Formula  Symmetry  Functional  Remark  Result
La3BiO6  R-3  DFT (r2SCAN)  the crystal is unstable  energy liberated by reaction with solid Al 5.96 eV per Al atom
Ti-terminated PbTiO3 (100) (tetragonal perovskite type)–Pt (111) interface  -  r²SCAN+rVV10 with HSE06 band edges  -  Schottky barrier height for electrons 1.52 eV
BaSe (100) (Fm-3m)/Si (111) (Fd-3m) heterojunction  -  r²SCAN+rVV10 with HSE06 band edges  -  valence-band edge of BaSe above that of Si -1.66 eV; conduction-band edge of BaSe above that of Si -0.108 eV
Ccce AuSn4(010) on P-6m2 NbN(10-10)  -  r²SCAN+rVV10  -  W_sep 1.05 J/m²; minimum interfacial distance 2.26 Å; CPD -1.22 eV